First-principles data

Within transition-state theory on rev-vdW-DF2//r²SCAN+rVV10, the etch step (*O)3Si(CH3) + HF(g) + HF(g) → (*O)3SiF + CH4(g) + HF(g) (HF replacing CH3, with a second HF as the proton's relay) on amorphous SiO2 functionalized with Si-CH3 at 4.1 groups per nm² (at the Si that starts bonded to O at 1.61, O at 1.64, O at 1.66 and C at 1.84 Å, whose 1.84 Å bond breaks, 1.45 nm² cell) (remark: r2SCAN+rVV10 missed its lab check on barriers; a higher saddle may lie on the way; may include the release of crowding strain; one patch of a glass that a learned potential made; one site of one small amorphous model) is found to have a log10 of the rate constant in s⁻¹ for passage from the adsorbed state through the TS at 25 °C of -26.7, a log10 of the rate constant in s⁻¹ for passage from the adsorbed state through the TS at 250 °C of -10.4 and a log10 of the rate constant in s⁻¹ for passage from the adsorbed state through the TS at 600 °C of -1.9.
Within transition-state theory on r²SCAN+rVV10, the reaction Si2H6(g) → Si2H5* + H* (dissociative adsorption) at two neighbouring atoms of a step's edge (bare Si and bare Si) on stepped Si(001)-(2×1) with nonrebonded SB steps, H-terminated except at the reaction site (4.73 nm² cell) (remark: this method missed its lab check on barriers; a spin crossing wasn't calculated; its electronic state is in doubt) is found to have a common logarithm of the rate constant in s⁻¹ for the adsorbed reactant to cross the barrier at 800 °C of 11.2 and a common logarithm of the rate constant in s⁻¹ for the adsorbed reactant to cross the barrier at 1000 °C of 11.3.
The reaction CH3* + H* → CH4(g) (recombinative desorption) at the two atoms of the upper terrace's last dimer (Si-CH3 and Ge-H) on otherwise H-passivated Si(001)-2×1 surface with rebonded SB steps (4.73 nm² cell) was studied in transition-state theory on r²SCAN+rVV10 (remark: this method missed its lab check on barriers), where its log10 of the rate coefficient for crossing the barrier, in s⁻¹, at 400 °C equals -4.9, its log10 of the rate coefficient for crossing the barrier, in s⁻¹, at 600 °C equals -0.6, its log10 of the rate coefficient for crossing the barrier, in s⁻¹, at 800 °C equals 2.0 and its log10 of the rate coefficient for crossing the barrier, in s⁻¹, at 1000 °C equals 3.9.